Simulation summary

| Crystal | Method | net magnetic moment μ [Bohr magnetons per atom] |
|---|---|---|
| B2 HfPd | DFT (PBE) | 0.0 |